First-principles data

## tetragonal AlRe2Si2 (I4/mmm, tetragonal)
linear response in PBEsol results
electron-phonon mass enhancement parameter λ: 0.46

## HoZrO3 (Pnma)
DFT (r2SCAN) results
remark: 4f levels left out
computed lowest direct bandgap: 0.60 eV

## monoclinic AuO8S2Tl (C2/m, monoclinic)
DFT (r2SCAN) results
r2SCAN electronic dielectric constant: 3.89

## hexagonal AlAuTi (P-6m2, hexagonal)
DFT (r2SCAN) results
formation energy per atom: -0.5 eV per atom

## tetragonal Al2B2Ru4Si (P4/mmm, tetragonal)
DFT (r2SCAN) results
formation energy per atom: -0.5 eV per atom

## tetragonal AuBaPb3 (P4/nmm, tetragonal)
DFT (r2SCAN) results
computed energy gap: 0.0 eV

## CaErGa (Pnma)
DFT (r2SCAN) results
formation energy per atom: -0.5 eV per atom

## rhombohedral Al5H4Li5Zn2 (R-3m, rhombohedral)
r2SCAN+rVV10 results
volume: 12 Å3/atom

## tetragonal ClOTh (P4/nmm, tetragonal)
DFT (r2SCAN) results
bandwidth of hyperbolic dispersion: 0.49 eV
chroma C*: 17
color coordinate L*: 52
red–green coordinate a*: 0.00
yellowness (b*): 17
minimum plasma energy over polarizations: 0.72 eV

## tetragonal Ba2Cd (I4/mmm, tetragonal)
phonons alone in PBEsol, at 300 K results
300 K mean free path of conduction electrons: 4.8 nm

## SrBi2Al2O7 (I4/mmm)
DFT (r2SCAN) results
volume: 12 Å3/atom

## hexagonal GaSiSr (P-6m2, hexagonal)
DFT (r2SCAN) results
solar absorptivity of a planar surface: 57 %
plasmonic FOM (−Re ε/Im ε) at 555 nm: 0.00
555 nm reflectivity: 30 %
visible light transmittance of a film 10 nm thick: 37 %
polarised reflectance contrast ΔR at 555 nm: 22 points

## tetragonal K5Te3 (I4/m, tetragonal)
r2SCAN+rVV10 results
formation energy per atom: -1.2 eV per atom

## monoclinic Ac4Br4Os (C2/c, monoclinic)
DFT (r2SCAN) results
computed energy gap: 0.6 eV

## YInO3 (Pnma)
DFT (r2SCAN) results
formation energy per atom: -2.8 eV per atom

## orthorhombic CsSe3YZn (Cmcm, orthorhombic)
r2SCAN+rVV10 results
net spin moment: 0.0 μB/atom